| Crystal | Case | Functional | Remark | ΔEB(Si 2p) referenced to the average line position inside the silicon [eV] | Initial-state shift ΔEB of the Si 2p level relative to its mean in the interior of the silicon [eV] | Final-state contribution to the Si 2p core-level shift relative to the mean line inside the silicon [eV] |
|---|---|---|---|---|---|---|
| atomistic model 4 of SiO2 on the (001) surface of silicon | Si atom (bonded to 4 Si at 2.29 to 2.40 Å; 1.0 Å into the Si from the interface) in a stack | PBEsol ΔSCF on HSE06 geometries | atoms' shifts narrowly missed their lab check; one small model of the interface; the frozen core made Si's shifts 12% too large in test molecules | -0.26 | -0.34 | 0.08 |